crystal; symmetry; case; theory; remark; calculated band gap [eV]; experiment
Li2BiSbS2Cl4; Amm2; -; r²SCAN; -; 2.31; -
Ca2WSeO8; P2/c; +1.5% uniaxial strain along [100]; N12-SX; -; 5.97; -
ordered In0.6Al0.4Sb0.6As0.4; Cm; at 0.5 GPa; PBE0; -; 1.44; -
InF3; R-3c; -; PBE0@PBE; -; 7.17; band gap 8.2 eV
Fe3Ga2Si4; Cmcm; on the lattice of Fe3Al2Si4; PBEsol; -; 0.00; -
TaPt6Pb; Cmmm; P4/mmm order; PBEsol; -; 0.00; -
TiPdSi2; P4/mmm; +2% biaxial strain in the (001) plane; LDA; -; 0.00; -
ordered Mg0.25Cd0.25Zn0.25Hg0.25S; I-4; -; HSE06; -; 2.36; -
Sr2BO3Br; P321; -; r²SCAN; -; 2.96; -
UPd2Al3; P6/mmm; -; MS0; not the ground state; 0.00; band gap 0 eV (a metal, no gap)
KSc2NbO6; R3; -; DD-PBE0; -; 5.48; -
Hf3Pt4Ge4; Immm; -; LDA; -; 0.00; -